Computed values

According to DFT-HSE06, the mercury tungsten oxide HgW6O18 (Pmc21) has a calculated band gap of 0.9 eV.
According to DFT-r2SCAN, the (110) face of cerium silver selenide CeAgSe2 (I41md) (remark: perhaps lowered by a distortion) has a surface energy of 0.5 J/m2.
At the r²SCAN+rVV10 level, the zirconium ruthenium phosphide ZrRuP2 (Cmcm) shows a net magnetic moment of 0.0 μB/atom.
According to DFT-HSE06, the lithium niobium molybdenum boride Li3Nb3Mo4B20 (Immm) has a calculated band gap of 0.0 eV.
According to r²SCAN+U, Zn2Ni2O5 (Cm) (remark: the magnetic order is undecided) has a largest atomic moment of 1.65 μB, a magnetisation of 0.17 T, a size of the spin polarisation at Fermi level of 70 % and a lead of parallel spins over the best other order of -13 meV per magnetic atom.
According to r²SCAN+U, the indium molybdenum oxide In2MoO5 (Cc) has a largest atomic moment of 1.07 μB, a magnetisation of 0.00 T and a lead of parallel spins over the best other order of -3 meV per magnetic atom.
According to r²SCANh, Cs3Bi2Cu3S6 (C2/m) has a calculated least direct gap of 1.61 eV, a density of 5.05 g/cm³ and an energy above competing phases of 21 meV/atom.
According to optB86b-vdW, PdSe2I6 (P-1) has a formation energy of -0.1 eV/atom.
At the DFT-HSE06 level, HgMoSe2 (R3m) shows a calculated band gap of 0.8 eV.
At the r²SCAN+DMFT at 600 K with U = 4.7 eV, paramagnetic level, the chromium oxide Cr12O17 (C2) (u: 4.7, double counting: following, bands: r2scan, kelvin: 600) shows a paramagnet's largest lasting local moment along one axis by DMFT of 3.04 μB.
At the DFT-r2SCAN level, SrMn2GaAsO3 (I4mm) shows a largest atomic moment of 3.89 μB, a magnetisation of 0.00 T and a lead of parallel spins over the best other order of -164 meV per magnetic atom.
According to DFT-r2SCAN, the (0001) face of strontium silicide SrSi8 (P-3m1) has a surface energy of 1.0 J/m2.
According to DFT-r2SCAN, the lutetium indium carbide Lu3InC (Pm-3m) has a volume of 22 Å³/atom.
According to r²SCAN+D4, Sb2Po2Te (R-3m) has a formation energy of -0.1 eV/atom.
At the DFT-r2SCAN level, the cerium titanium germanide CeTiGe2 (P21/m) shows a net magnetic moment of 0.0 μB/atom.
At the DFT-r2SCAN level, the manganese gallium aluminum silicide Mn6Ga6AlSi5 (P4mm) (remark: the magnetic order is undecided) shows a net magnetic moment of 0.0 μB/atom.